Formula, Space group, Case, Functional, Remark, Result, observed
HfWO4, "Pc, No. 7", -, GGA-PBEsol, -, DOS near EF (about ±0.4 eV) 0.343 states/eV per atom, -
Hf2S3Se, -, "neutral vacant hafnium site (Va_Hf) (next to 5 S and 1 Se) in a sheet, 36-atom supercell", HSE, doubtful, E_vac − E_VBM 7.0 eV, -
Sc2CSe, R3m, "(11-20) surface, 9.5 Å film", PBE0, -, CBM depth below vacuum 2.3 eV, -
AlW2, "Fmmm, No. 69", "(001) surface plane, thickness t = 19.6 Å", PET-OMAD-S (machine-learned potential), -, surface energy σ 3.9 J/m2, -
beta-Li3Sb, -, "(110) surface plane, thickness t = 9.3 Å", GGA-PBE, -, surface energy σ 0.5 J/m2, -
Y4ZnP4O, "P-43m, No. 215", -, GGA-PBEsol, -, length of lattice vector a 5.844 Å, -
Ag3CuSn2, "Immm, No. 71", "(010) surface plane, thickness t = 6.3 Å", GGA-PBEsol, doubtful, DOS near EF (about ±0.2 eV) 0.397 states/eV per atom, -
Sc2AlInN4, Pmm2, -, LAK, doubtful, orientationally averaged effective hole mass (harmonic average) 0.618 mₑ, -
BaPd2SbBi, "Pmm2, No. 25", "(010) surface plane, thickness t = 17.1 Å", GGA-PBEsol, doubtful: it includes the strain energy of another functional's geometry, surface energy σ 0.8 J/m2, -
CdCl2, "R-3m, No. 166", "2D sheet, layer count 1", LAK, -, CBM depth below vacuum 3.6 eV, -
CsKAgBiI2Br4, "I-4m2, No. 119", -, GGA-PBEsol, -, theoretical density 4.748 g/cm³; avg. NN distance rNN 3.033 Å; length of lattice vector a 7.923 Å; c lattice constant 11.84 Å; mean nearest-neighbour (NN) distance of bromine for a coordination number of 2 2.801 Å; mean nearest-neighbour (NN) distance of iodine for a coordination number of 2 2.959 Å, -
Al3As2Sb, "P3m1, No. 156", "(11-20) surface plane, thickness t = 4.2 Å", GGA-PBE, -, E_vac − E_VBM 5.4 eV, -
sphalerite-type CdSe, -, "substitutional zinc on the cadmium site (Zn_Cd), 1 out of 16", GGA-PBEsol, doubtful, calculated largest eigenvalue gap in the neighborhood of the Fermi level 0.512 eV, "undoped CdSe (zincblende, F-43m): band gap 1.7 eV (300 K)"
TiNbSi4, "F222, No. 22", "substitutional hafnium on the titanium site (Hf_Ti), 1 out of 6", r²SCAN, -, substitution energy 0.2 eV, -
KNaSe, "F-43m, No. 216", "(110) surface plane, thickness t = 10.3 Å", GGA-PBEsol, -, calculated E_gap 1.9 eV, -
CuSnO2, P4mm, -, r²SCAN+D3(BJ), -, DOS near EF (about ±0.2 eV) 0.294 states/eV per atom; Fermi velocity averaged over the Fermi surface 4.387 10⁵ m/s, -